| Crystal | Symmetry | Case | Method | Remark | Result |
|---|---|---|---|---|---|
| (100) TlF3·H2O surface | C2/m, #12 | - | r2SCAN+rVV10 | - | surface energy γ 0.28 J/m^2 |
| (10-10) CaInPTe surface | P6_3mc, #186 | - | r2SCAN+rVV10 | - | surface energy γ 0.43 J/m^2 |
| Co2Ga3 | P-3m1 | - | r2SCAN meta-GGA | - | E_f -0.16 eV/atom |
| (001) SrAgCuGeS4 surface | I-4, #82 | - | r2SCAN+rVV10 | may be polar | surface energy γ 1.19 J/m^2 |
| LiCaAs | Pnma, #62 | - | HSE06 hybrid DFT | - | calculated minimum direct band gap 1.79 eV |
| W3Te4Se2 | C2/c | - | r2SCAN+rVV10 | - | crystal density 9.30 g/cm³; E_compound − E_competing phases 34 meV atom⁻¹; cohesive energy 4.76 eV/atom |
| ScAl7O12 | R3, #146 | H_i defect | r2SCAN meta-GGA | - | binding energy (BE) of one additional H atom -3.54 eV; volume change on inserting one H atom 2.7 Å³; total magnetic moment of the cell with one extra H atom relative to the pristine cell 1 μB |
| TiVB3 | Cmcm | species: O2 | r2SCAN meta-GGA | - | energy liberated on incorporation of O2 8.01 eV per molecule; first-step O2 uptake by mass 4.1 % |
| K3NaNi4Si4O14 | P312, #149 | - | r2SCAN+U | - | E_f -2.29 eV/atom |
| Cs2CdZn5O7 | Pmn2_1, #31 | - | r2SCAN+rVV10 | - | E_f -1.53 eV/atom |
| Ta2Ag2Al2C | R-3m, #166 | - | r2SCAN meta-GGA | - | average volume per atom 15.6 Å^3/atom |
| KGd3MgHfO8 | P-42_1m, #113 | - | r2SCAN meta-GGA | the magnetic order is undecided | magnetic moment per atom 0.00 μ_B/atom |